{"formula": "zinc blende gallium monoarsenide", "sg": "F-43m", "case": "Ti_Ga center, charge 0, spin 1/2, about D2d symmetry, nucleus: As with 4 Ga at 2.45 to 2.46 Å, 6.18 Å from the atom with the most spin, mean of 4 alike", "xc": "HSE06", "remark": "the isotropic part lacks core polarization; in a test radical the isotropic part was over 25% off the all-electron value", "principal ⁷⁵As hyperfine value (smallest in size) [MHz]": -1.51, "principal ⁷⁵As hyperfine value (middle in size) [MHz]": -1.59, "principal ⁷⁵As hyperfine value (largest in size) [MHz]": -3.81}